Simulation summary

[DFT (PBEsol)] hydroxylated α-Al2O3(0001) (15.3 bridging OH/nm²), band of the bend of OH bonded to two Al (the 4th highest in wavenumber of 4 such; one mode per cell) at the reacting site before the step Ru(chd)(CO)3 → Ru(chd)(CO)2* + CO (chd = 1,3-cyclohexadiene), simulation cell of 1.4 nm² (remark: such values missed their lab check in r2SCAN+rVV10; less sure, as it couples to atoms that were held): harmonic frequency = 737 cm⁻¹
[r2SCAN on HSE06 geometries] beta-gallium oxide (space group C2/m, #12), Mg_Ga-S_O associate, charge 0, spin 1/2, on the O site with 3 Ga at a mean 1.91 Å and the Ga site with 6 O at a mean 2.00 Å, about C1 symmetry, nucleus: Ga with 3 O at 1.81 to 1.83 Å and 1 S at 2.21 Å, 2.21 Å from the atom with the most spin (remark: this charge is never the stable one; the isotropic part lacks core polarization; in a test radical the isotropic part was over 25% off the all-electron value): A_iso(⁶⁹Ga) = -53.6 MHz, dipolar hyperfine coupling T(⁶⁹Ga) (A∥ = A_iso + 2T) = -2.22 MHz
[HSE06 hybrid DFT] an N vacancy near the interface of Si2N2O on Si(001), 3.3 Å into the amorphous Si2N2O from interface 1, at a site bonded to 3 Si (remark: one site in one model): total spin magnetization in charge state -1 = 0.00 Bohr magnetons, R_min(Si-Si) across the vacancy (charge -1) = 2.39 Å
[transition-state theory on ωB97M-V//r2SCAN+rVV10] otherwise unpassivated InAs(110) surface, reaction C2H5* + H* → C2H6(g) (recombinative desorption) at two top atoms that face each other across a trough (In-C2H5 and As-H), surface supercell of 1.57 nm² (remark: r2SCAN+rVV10 missed its lab check on barriers): log10 k (k in s⁻¹) at 400 °C = 3.7, log10 k (k in s⁻¹) at 550 °C = 5.3, log10 k (k in s⁻¹) at 700 °C = 6.4